Simulation summary

beta-silicon nitride (P63/m), substitutional Ti impurity at the Si site, isotropic average, with 1e20 neutral defects per cm³ / r2SCAN + T-matrix and Boltzmann transport (remark: this method missed its lab check; this method makes the pure crystal's conductivity far too high) / additional thermal resistivity at 300 K: 4.5 m K/kW